First-principles data

## calcium hafnium selenide Ca6HfSe8 in Fm-3m, no. 225
r2SCAN results
bulk elastic modulus: 46 GPa

## thallium chromium vanadium iodide TlCrVI6 in P312, no. 149
HSE06 results
remark: doubtful: it includes the strain energy of another functional's geometry
E_f: -0.89 eV/atom

## Al3BAs3P in Cm, no. 8
r2SCAN results
polycrystalline longitudinal sound velocity: 6.712 km s⁻¹
polycrystalline transverse sound velocity: 3.932 km s⁻¹
ΘD (elastic): 479.6 K

## Mg2Zn3S2Te3 in R3m
r2SCAN results
calculated minimum direct band gap: 1.125 eV

## barium calcium molybdenum oxide Ba2CaMoO6 in C2/m, no. 12
HSE06 results
remark: doubtful: it includes the strain energy of another functional's geometry
E_f: -2.72 eV/atom

## RhAlCl6, Ni substituting for Rh in a sheet, 1 in 4
r2SCAN+rVV10 results
net spin magnetisation per cell: 1 μ_B
maximum spin magnetic moment on a single atom: 1.299 μ_B

## Sc3AlO in Pm-3m, Zn substituting for Al, 1 in 8
optB88-vdW results
average DOS within approximately ±0.4 eV of the Fermi level: 0.641 states/eV per atom

## sodium thorium phosphide Na2ThP2 in P-3m1, no. 164, (10-11) face, film thickness 10.1 Å
HSE06 results
E_vac − E_CBM: 1.97 eV